Simulation summary

[PBEsol] B2 AuMg (110), 9.2 Å thick: mean nearest-neighbor separation = 2.799 Å, slab thickness between the outermost nuclei = 7.105 Å, shortest interatomic distance = 2.768 Å
[HSE06@PBE] ordered Mg0.5Zn0.5F2 (100) (Cmmm), 9.7 Å thick: ionization energy = 10.64 eV
[r2SCAN] Si5C (I-4m2): density of states within about 0.2 eV of the Fermi energy = 0.037 states/eV per atom
[WC] Fe3AlH (Pm-3m), Cd substituting for Al, 25% Cd: density of states within about 0.4 eV of the Fermi energy = 0.682 states/eV per atom, electron spin polarization in an energy window around EF = -63.38 %, cell spin magnetic moment = 25.29 μB, maximum site-projected spin moment = 2.168 μB